First-principles data

When an O atom (in C6H13O3V; bonded to V) of the adsorbed product of the step O-VO(OiPr)2* + H → O-VO(OiPr)(OCMe2)* + H2 (earlier: VO(OiPr)3 binds at O-H and loses OiPr as iPrOH) on α-cristobalite SiO₂(101) with 4.9 Q³ silanols/nm² (adsorbate coverage of 0.61 per nm²) is calculated with r²SCAN ΔSCF on r²SCAN+rVV10 geometries (remark: its lab check passed, but had no case like this; the product may have lower forms), the O 1s binding energy (referenced to the vacuum level of the adsorbate-free surface, calibrated to one measured line) is 535.70 eV, the ΔE_B(O 1s) relative to the substrate line is -2.27 eV, the ΔBE_initial(O 1s) vs. substrate peak is -0.90 eV and the core-hole screening contribution to the O 1s BE shift relative to the substrate signal is -1.37 eV.
We ran PBEsol on the band of the skeletal bend at CH bonded to two C and Hf (the lower in wavenumber of 2 such; 4 modes per cell) at the reacting site after the step O-H* + HfCp2Cl2 → O-Hf(C5H5)2Cl* + HCl on hydroxylated (1̄11) surface of monoclinic HfO₂ with 2.3 terminal OH/nm² and 2.3 bridging OH/nm² (supercell cross-section 1.3 nm²) (remark: such values missed their lab check in r2SCAN+rVV10; the product may have lower forms) and found that its harmonic vibrational frequency (intensity-weighted average) is 606 cm^-1.